Computed values

| compound | symmetry | case | functional | out-of-plane strain normal to (11-20) [%] |
|---|---|---|---|---|
| GaCdSbS | No. 160 | biaxial ε∥ = -1.5%, (11-20) plane | r2SCAN | 1.107 |
| Ta-Ti-Al compound TaTiAl10 | No. 148 | biaxial ε∥ = -0.5%, (11-20) plane | r2SCAN | 0.346 |
| ZrMo2SiC4 | P3m1 | +0.5% biaxial strain in the (11-20) plane | r2SCAN | -0.447 |
| ordered Sn1.25Si0.75Pb | No. 156 | biaxial ε∥ = -1.5%, (11-20) plane | r2SCAN | 1.136 |